Computed values

According to B3LYP-D4/C-PCM with no outer waters, aqueous-phase [Ce(H2PO4)3(H2O)6] (tricapped trigonal prismatic, doublet, ligand bound by 3 phosphoryl O, protonated at phosphoryl O ×6; ligand, in any protonation state: phosphate) has a highest normal-mode frequency (harmonic) of 3836 cm-1. According to B3LYP-D4/C-PCM with no outer waters, Zr(H2PO4)2(H2O)6²⁺ (aq) (square antiprismatic, singlet, ligand bound by 2 phosphoryl O, protonated at phosphoryl O ×4; ligand, in any protonation state: phosphate) has a highest normal-mode frequency (harmonic) of 3823 cm-1. At the B3LYP-D4/C-PCM with no outer waters level, aqueous-phase [WO(C6H4O2)(OH)(H2O)2] (distorted octahedral, doublet, ligand bound by 2 phenolic O; ligand, in any protonation state: catecholate) shows a highest normal-mode frequency (harmonic) of 3826 cm-1.